Simulation summary

formula; method; result
O/Ir(111) at +6% strain; r2SCAN; "adsorption energy E_ads of O at 1/4 monolayer -2.30 eV; work function change at 1/4 ML -0.078 eV; surface-normal vibrational wavenumber of O at 1/4 ML 375 cm⁻¹"
O/Ni(111) at +4% strain; r2SCAN (four layers); "adsorption energy E_ads of O at 1/4 monolayer -2.79 eV; work function change at 1/4 ML 0.85 eV"